Simulation summary

ωB97X-D3(BJ) run on gaseous BH3(NCMe)⁺, doublet, cation of: (acetonitrile)trihydridoboron finished: largest H–B–N bond angle = 122 °